DFT results

## ZnIr2KGe2 (space group P4/nmm, #129)
r2SCAN+rVV10 results
bulk modulus B_0: 27 GPa

## SnHfS3 (space group R-3, #148)
HSE06+D3 results
theoretical energy band gap: 0.96 eV

## Y2Ge2O7 (yttrium digermanate) (space group C2/m, #12)
HSE06 results
theoretical energy band gap: 5.94 eV

## Ti24Li11N36 (space group Cmmm, #65)
r2SCAN results
theoretical energy band gap: 0.00 eV